{"compound": "CaC2-type lanthanum carbide(001)", "system": "19.6-Å-thick slab", "method": "LDA", "surface formation energy [J m⁻²]": 1.05}